First-principles data

Cd substituting for Al at the Σ5 (210)[001] symmetric tilt grain boundary in fcc Al (one Cd atom per 0.18 nm² of boundary, pulled along its normal at 0 K with the lateral lattice held, 32-site bicrystal 4.0 Å across at its narrowest with boundaries 15 Å apart, strain counted from the clean bicrystal's length, tension positive) was studied in GGA-PBEsol, where its normal stress (at 18% strain) equals 8.7 GPa.
a perfect crystal of bcc Mo (pulled normal to (321) at 0 K with the lateral lattice held and no shear, in its smallest cell, which allows no slip, tension positive) was studied in r²SCAN, where its normal stress (at 33.75% strain) equals 44.5 GPa, its normal stress (at 34.5% strain) equals 44.5 GPa, its normal stress (at 36% strain) equals 44.4 GPa, its normal stress (at 39% strain) equals 43.9 GPa and its normal stress (at 42% strain) equals 43.2 GPa.
Within RPBE, a perfect crystal of fcc Cu (pulled normal to (210) at 0 K with the lateral lattice held and no shear, in its smallest cell, which allows no slip, tension positive) is found to have a normal stress (at 18% strain) of 15.5 GPa, a normal stress (at 21% strain) of 16.2 GPa, a normal stress (at 24% strain) of 16.7 GPa, a normal stress (at 27% strain) of 17.0 GPa, a normal stress (at 30% strain) of 17.2 GPa and a normal stress (at 31.5% strain) of 17.2 GPa.
Zr substituting for Ni at the Σ9 (221)[1-10] symmetric tilt grain boundary in CsCl-type NiAl (one Zr atom per 0.25 nm² of boundary, pulled along its normal at 0 K with the lateral lattice held, 56-site bicrystal 4.0 Å across at its narrowest with boundaries 14 Å apart, strain counted from the clean bicrystal's length, tension positive) was studied in GGA-PBEsol (remark: a lower structure of the boundary may exist; a rearranged structure's, as it has already given way in part), where its normal stress (at 12% strain) equals 13.2 GPa, its normal stress (at 15% strain) equals 16.1 GPa, its normal stress (at 18% strain) equals 18.2 GPa, its normal stress (at 19.5% strain) equals 18.8 GPa, its normal stress (at 20.25% strain) equals 15.4 GPa and its normal stress (at 21% strain) equals 15.8 GPa.
Within GGA-PBEsol, an interstitial oxygen impurity at the Σ9 (114)[1-10] symmetric tilt grain boundary in body-centred cubic tungsten (one O atom per 0.21 nm² of boundary, pulled along its normal at 0 K with the lateral lattice held, 34-site bicrystal 4.5 Å across at its narrowest with boundaries 13 Å apart, strain counted from the clean bicrystal's length, tension positive) (remark: not fully relaxed) is found to have a normal stress (at 15.75% strain) of 19.5 GPa, a normal stress (at 16.5% strain) of 19.5 GPa and a normal stress (at 18% strain) of 19.6 GPa.
Within r²SCAN, the Σ = 5 (210) symmetric tilt boundary about [001] in fcc iridium decorated with substitutional thorium (one Th atom per 0.17 nm² of boundary, pulled along its normal at 0 K with the lateral lattice held, 30-site bicrystal 3.9 Å across at its narrowest with boundaries 13 Å apart, strain counted from the clean bicrystal's length, tension positive) is found to have a normal stress (at 0% strain) of -30.2 GPa, a normal stress (at 3% strain) of -12.8 GPa, a normal stress (at 6% strain) of 0.9 GPa, a normal stress (at 9% strain) of 11.3 GPa, a normal stress (at 12% strain) of 18.6 GPa and a normal stress (at 15% strain) of 23.0 GPa.